r²SCAN predicts that rubidium potassium thallium fluoride (Rb2K3TlF6) [C2/m] has a r2SCAN band gap without spin-orbit coupling of 4.56 eV.